Simulation summary

Compound, Case, Theory, Remark, "E_seg,FS (substitutional site in bulk CoSi, solute on the CoSi fracture surface, negative if favourable) [eV]"
Mn substituting for Si at the coincidence interface of B20 CoSi(001) with Ti-terminated TiN(111), "one solute atom per 1.15 nm², matched at 6:15 surface cells, rotated by 0°, TiN strained by 1.5% and -2.4%", r2SCAN meta-GGA, "not checked against measurements; an idealized interface, with no sites tried inside the TiN; r2SCAN probably overstates its magnetism; the host has moments that may be an artifact; the interface was relaxed in a higher electronic state; the conductor would break within itself first", -0.34